DFT results

Ca9Sn3O2 [P-3m1] by r2SCAN → formation energy -1.44 eV per atom
Ag2ZnGeS4 [I-42m] by DD-r²SCANH with spin-orbit coupling → excess of the least direct gap over the band gap by DD-r2SCANH 0.00 eV